Simulation summary

Gd7ScMo6O30 (R-3), temperature: 300 / Boltzmann equation in the hybrid HSE06 (remark: without scattering by spins) / mean lattice thermal conductivity at 300 K by the Boltzmann equation in HSE06 1.42 W/(m K) / lattice thermal conductivity in its worst direction at 300 K by the Boltzmann equation in HSE06 1.38 W/(m K) / ratio of the best direction's lattice thermal conductivity to the worst's at 300 K by the Boltzmann equation in HSE06 1.09